| Compound | Space group | measured | Method | Remark | Heat of formation [eV/atom] |
|---|---|---|---|---|---|
| AlBiGa2P2 | Imm2, No. 44 | - | BEEF-vdW | - | -0.2 |
| BaRbSb | P63/mmc, No. 194 | - | PBEsol | - | -0.6 |
| Fe5Rh | C2/m, No. 12 | - | optB86b-vdW | doubtful: it includes the strain energy of another functional's geometry | 0.0 |
| CaCs2S2 | Ibam, No. 72 | - | optB88-vdW | - | -1.7 |
| B2CRh2Y | I4/mmm, No. 139 | - | MS2 | - | -0.6 |
| Au5Sn | C2 | Au5Sn (ζ′, hcp, R32): formation enthalpy -34.8 kJ/mol, or -0.0601 eV/atom | PBEsol | - | -0.1 |
| MgMnO3 | R-3, No. 148 | - | optPBE-vdW | not the ground state | -2.4 |
| LiIrSe2 | P-3m1 | - | GAM | - | -0.4 |